Simulation summary

Sr$_2$La$_2$O$_2$Te$_3$ (C2/m); HSE06; formation energy -2.42 eV per atom
YRhAuCd (Pmmm); HSE06; formation energy -0.61 eV per atom
RbZn4P2As (P4/mmm); PBEsol; formation energy -0.27 eV per atom
La$_3$Zr$_2$N$_4$ (P$\bar{3}$m1); r2SCAN; formation energy -1.52 eV per atom
Ba4Zn2SbAsBi2 (Cm); optB88-vdW (remark: doubtful: it includes the strain energy of another functional's geometry); formation energy -0.88 eV per atom
Hf$_3$NbCN$_3$ (Pmm2); HSE06 (remark: doubtful: it includes the strain energy of another functional's geometry); formation energy -1.49 eV per atom
Sr$_2$ScNbO$_6$ (Fm$\bar{3}$m); LDA (remark: doubtful: it includes the strain energy of another functional's geometry); formation energy -3.50 eV per atom
Pb$_2$SeTe (C2/m); optB86b-vdW (remark: doubtful: it includes the strain energy of another functional's geometry); formation energy -0.47 eV per atom
LaHCl$_2$ (R3m); rVV10; formation energy -2.02 eV per atom
Ni$_3$Sn (P6$_3$/mmc); LDA (remark: doubtful: it includes the strain energy of another functional's geometry); formation energy -0.16 eV per atom; vs measured: formation enthalpy -99.6 kJ/mol, or -0.258 eV/atom (LT, 298 K, nominal composition Ni0.74Sn0.26, tin solution calorimetry)
Y$_2$O$_2$ClI (P4mm); r2SCAN; formation energy -3.27 eV per atom
Y$_3$Ge$_2$ (R$\bar{3}$m); BEEF-vdW; formation energy -0.48 eV per atom
Ba$_3$NbSn$_2$O$_9$ (P$\bar{3}$m1); PBEsol; formation energy -2.49 eV per atom
MoN$_2$F$_4$ (P$\bar{1}$); rVV10; formation energy -1.72 eV per atom
BaYZn$_4$ (Immm); r2SCAN+SOC; formation energy -0.26 eV per atom
Ca3Ta2O8 (C2/m); r2SCAN; formation energy -3.20 eV per atom
InAu2Al (P4/mmm); r2SCAN; formation energy -0.19 eV per atom
MgScAu$_2$ (P6$_3$/mmc); vdW-DF (remark: doubtful: it includes the strain energy of another functional's geometry); formation energy -0.66 eV per atom
Na6OPo2 (P-3m1); rev-vdW-DF2 (remark: doubtful: it includes the strain energy of another functional's geometry); formation energy -0.97 eV per atom
Ti$_6$C (Cmmm); PBEsol; formation energy -0.23 eV per atom
BeMgCd2Te2Se2 (Cmm2); AM05; formation energy -0.58 eV per atom
Sr$_2$InO$_4$ (I4/mmm); WC; formation energy -2.27 eV per atom
Pd$_2$InAl (P4/mmm); PBEsol; formation energy -0.72 eV per atom
NbTiMo$_4$ (Cmmm); HSE06; formation energy -0.15 eV per atom